Simulation summary

According to DFT-HSE06, Ge2BiSbTe5 (Cm, #8) (remark: doubtful: it includes the strain energy of another functional's geometry) has an energy relative to the composition-weighted average of Ge2Bi2Te5 and Ge2Sb2Te5 in their Cm forms of 0.311 meV per atom.